First-principles data

PtPd3Se8 (C2/m), neutral Pd vacancy (site 2 of 2), 36-atom cell, from the pure elements by DFT (LDA) (remark: doubtful: it includes the strain energy of another functional's geometry) -> energy of formation 2.2 eV
(110) cubic CaYAuSn surface (F-43m), slab thickness = 5.2 Å by DFT-HSE06 -> E_vac − E_CBM 2.9 eV